Calculated properties

* tetragonal BrCl5Rb2V (I4mm, no. 107): r²SCAN+D3(BJ) (remark: doubtful: the run may have ended in a false, metastable or unconverged electronic or spin state) N(E) within ~0.4 eV of EF 0.327 states/eV per atom, largest local magnetic moment (spin contribution) 1.061 Bohr magnetons